* trigonal Na$_3$Ti$_{14}$N$_{18}$(0001) in P-31m: DFT-r2SCAN surface energy 1.08 J/m²
* Y5Si4 in Pnma, (101) surface: DFT (LDA) work function 3.56 eV
* tetragonal HgB$_{18}$As$_4$P$_{16}$ in P-42m: DFT-r2SCAN volume 12.9 Å³ per atom
* CoNi2 in P-3m1, (0001) surface, slab: large: DFT-r2SCAN adsorption energy of H2O by r2SCAN -0.37 eV, adsorption energy of NH3 by r2SCAN -0.70 eV, adsorption energy of H2O less that of NH3 by r2SCAN 0.33 eV
* tetragonal Ta$_4$Mo$_2$Ni$_{16}$Ge$_7$ in I4/mmm: DFT-r2SCAN magnetic moment 0.00 μB per atom
* rhombohedral Sr$_2$Ag$_2$SeSF$_2$ in R3m: r2SCAN+rVV10 bulk modulus 65 GPa
* orthorhombic MoC(001) in Immm: DFT-PBEsol work function 5.37 eV; vs experimental value: MoC (phase not stated): work function = 3.8 eV
* monoclinic Y$_8$ThC$_2$N$_4$F$_6$ in C2/m: DFT-r2SCAN density 6.08 g/cm³, energy above competing phases 28 meV/atom, cohesive energy 6.31 eV/atom, states at Fermi level 0.14 per eV per atom
* trigonal SrZr$_2$N$_3$(0001) in P-3m1: DFT-r2SCAN work function 3.20 eV
* triclinic La$_5$Al$_3$Ti$_3$O$_{18}$ in P-1: DFT-HSE06 density 5.97 g/cm³, energy above competing phases 21 meV/atom
* monoclinic LaHfSiB$_3$O$_{10}$ in Pc: DFT-HSE06 volume 9.9 Å³ per atom
* delafossite CuCrO$_2$: r2SCAN+U shear modulus 57 GPa, Young's modulus 155 GPa
* tetragonal RuCuAl$_2$ in P4/mmm: DFT-r2SCAN volume 13.1 Å³ per atom
* trigonal Ni$_9$RuCu$_2$ in P-3m1: DFT-r2SCAN shear modulus 95 GPa, Young's modulus 248 GPa
* rhombohedral CsNb$_3$O$_6$ in R-3: Slack's formula on r2SCAN+rVV10's elastic constants lattice thermal conductivity at 300 K by Slack's formula 1.5 W/(m K)
* trigonal CsBa$_6$HfRu$_4$O$_{18}$ in P3m1: DFT-HSE06 calculated band gap 1.24 eV
* hexagonal MgCu$_2$Be$_3$(10-10) in P6/mmm: DFT-r2SCAN surface energy 1.77 J/m²
* monoclinic SrSO$_4$ in P2$_1$/c: DFT-HSE06 formation energy -2.31 eV per atom; vs experimental value: SrSO4 (celestine, Pnma): formation enthalpy = -1444 kJ/mol (298 K)
* orthorhombic Be$_4$ThN$_4$ in Cmmm: DFT-r2SCAN volume 9.6 Å³ per atom
* orthorhombic NiSO$_4$(011) in Cmcm, slab: large: the study of adsorption in HSE06 (starting from r2SCAN's structures) adsorption energy of CO by HSE06 -0.61 eV
* triclinic PtW$_7$O$_{24}$ in P-1: r2SCAN+U shear modulus 51 GPa, Young's modulus 114 GPa
* rhombohedral Ca$_7$La$_{16}$Sn$_8$GeO$_{48}$ in R3: DFT-HSE06 calculated band gap 4.20 eV
* Pb4Ho3LuO14 in R-3m, start: r²SCAN: G₀W₀@r2SCAN (remark: 4f levels left out) least direct gap by G0W0 from r2SCAN 2.42 eV, excess of the least direct gap over the band gap by G0W0 from r2SCAN 0.00 eV
* rhombohedral CaHf$_2$(CN$_2$)$_2$N$_2$ in R-3m: DFT-r2SCAN calculated band gap 2.99 eV